Calculated properties

compound & space group & theory & result \\
\hline
Sc4IrAl3 & Pmmm & r2SCAN meta-GGA & average QTAIM charge of Sc 1.40 e; average QTAIM charge of Ir -2.48 e; average QTAIM charge of Al -1.04 e \\
BaCa3Pd & Cm & r2SCAN meta-GGA & average QTAIM charge of Ba 0.65 e; average QTAIM charge of Ca 0.81 e; average QTAIM charge of Pd -3.07 e \\
Hf-Cu compound Hf2Cu3 & I4/mmm & r2SCAN meta-GGA & average QTAIM charge of Hf 1.35 e; average QTAIM charge of Cu -0.90 e \\
Br1 H1 Ra1 & P4/nmm & r2SCAN+rVV10 & average QTAIM charge of Ra 1.53 e; average QTAIM charge of H -0.72 e; average QTAIM charge of Br -0.81 e \\
bismuth telluride (Bi2Te3) & Fmm2 & r2SCAN+rVV10 & average QTAIM charge of Bi 0.78 e; average QTAIM charge of Te -0.52 e \\
V-Mn-Al compound VMn6Al5 & Immm & r2SCAN meta-GGA & average QTAIM charge of V 0.63 e; average QTAIM charge of Mn -0.53 e; average QTAIM charge of Al 0.50 e \\
Ba-Mg-In compound BaMgIn2 & R-3m & r2SCAN meta-GGA & average QTAIM charge of Ba 1.23 e; average QTAIM charge of Mg 1.36 e; average QTAIM charge of In -1.30 e \\
CaGe3S4 & Cmcm & r2SCAN meta-GGA & average QTAIM charge of Ca 1.53 e; average QTAIM charge of Ge 0.88 e; average QTAIM charge of S -1.04 e \\
IrAl4Ge & I41/amd & r2SCAN meta-GGA & average QTAIM charge of Ir -4.96 e; average QTAIM charge of Al 1.87 e; average QTAIM charge of Ge -2.54 e \\
Ba6Bi2PS & P21/c & r2SCAN+rVV10 & average QTAIM charge of Ba 1.22 e; average QTAIM charge of Bi -1.94 e; average QTAIM charge of P -1.94 e; average QTAIM charge of S -1.53 e \\
ZnNi2SbO6 & R3 & r2SCAN+U & average QTAIM charge of Zn 1.40 e; average QTAIM charge of Ni 1.41 e; average QTAIM charge of Sb 3.01 e; average QTAIM charge of O -1.20 e \\
Ca-Mg-Cu compound CaMgCu & Cmcm & r2SCAN meta-GGA & average QTAIM charge of Ca 1.29 e; average QTAIM charge of Mg 1.03 e; average QTAIM charge of Cu -2.32 e \\
iron aluminum oxide (Fe3Al5O12) & C2/m & r2SCAN+U & average QTAIM charge of Fe 1.85 e; average QTAIM charge of Al 2.59 e; average QTAIM charge of O -1.54 e \\
indium arsenide (InAs) & P4_2/mnm & r2SCAN+rVV10 & average QTAIM charge of In 0.85 e; average QTAIM charge of As -0.85 e \\
Rh-Cu-Zn compound RhCu5Zn2 & Pbam & r2SCAN meta-GGA & average QTAIM charge of Rh -0.55 e; average QTAIM charge of Cu -0.02 e; average QTAIM charge of Zn 0.31 e \\
Am1 Cd1 O7 Sb1 Ti1 & Imma & r2SCAN meta-GGA & average QTAIM charge of Cd 1.36 e; average QTAIM charge of Am 2.12 e; average QTAIM charge of Ti 2.39 e; average QTAIM charge of Sb 3.10 e; average QTAIM charge of O -1.28 e \\